trigonal Al2CNTi4 in P-3m1
functional: r²SCAN
density of states within about 0.4 eV of the Fermi energy: 0.412 states/eV per atom

rhombohedral Al2NbRu4Ti in R-3m, neutral ruthenium monovacancy (next to 4 Al, 3 Nb and 1 Ti), periodic cell with 32 atoms
functional: GGA-PBE
remark: doubtful: the average over energy may be far from the value at the Fermi level itself, and can even change the other way
density of states within about 0.4 eV of the Fermi energy: 0.518 states/eV per atom

B3 AlAs, (1 1 0) surface, slab thickness = 16.1 Å
functional: WC
VBM depth below vacuum: 5.31 eV
lab value: AlAs (F-43m): ionisation energy 6 eV

hexagonal AuGeSc in P63mc, neutral germanium-on-gold antisite, periodic cell with 36 atoms
functional: GGA-PBE
density of states within about 0.4 eV of the Fermi energy: 0.356 states/eV per atom

monoclinic FeGaLuO4 in Cm
functional: AM05
remark: doubtful
density of states within about 0.4 eV of the Fermi energy: 0.427 states/eV per atom
spin polarisation near the Fermi level: -95.53 %

cubic Mo4NbY in F-43m, neutral yttrium-on-niobium antisite, 24-atom cell, μi = μi(pure element)
functional: PET-OMat-S (machine-learned potential)
formation enthalpy: 0.33 eV

tetragonal Ba2O2PbSnSr4 in P-4m2
functional: LDA
mixing enthalpy with respect to P4/mmm Sr6PbSnO2 and P4/mmm Ba6PbSnO2: 25.20 meV per atom

cubic Cu in Fm-3m
functional: EAM (force field)
bulk modulus K: 138 GPa
lab value: bulk modulus 138 GPa (293 K, 99.9% purity)

PtCu4 in R-3m
functional: MEAM (force field)
bulk modulus K: 167 GPa

monoclinic Cd4S2SeTe in Pm
functional: PW91
mh* (harmonic average over directions): 0.500 m0

monoclinic C2GeSi2Sn in Cm, gallium-on-silicon substitution, 1/10 substitution
functional: GGA-PBE
density of states within about 0.4 eV of the Fermi energy: 0.148 states/eV per atom

TiGeSi in F222
functional: GGA-PBE
E_form: -0.46 eV per atom

rhombohedral AlC2V in R3m, (11-20) surface, slab thickness = 9.8 Å
functional: r²SCAN
remark: doubtful: it includes the strain energy of another functional's geometry
surface formation energy: 2.20 J/m²

orthorhombic N3Sc2Y in Immm, (0 1 0) surface, slab thickness = 4.7 Å
functional: GGA-PBEsol
E_vac − E_CBM: 2.73 eV

tetragonal CoIn2Ni in P4/mmm, (1 1 0) surface, slab thickness = 6.6 Å
functional: r²SCAN
remark: doubtful
vacuum work function: 4.55 eV

orthorhombic C2Ge2PbTa3 in Cmm2
functional: GGA-PBE
crystal density: 9.389 g/cm^3
average nearest-neighbor distance ⟨dNN⟩: 2.271 Å
lattice parameter a: 6.407 Å
lattice parameter b: 8.856 Å
lattice parameter c: 5.731 Å
average distance from Ta to its 2 nearest neighbors: 2.035 Å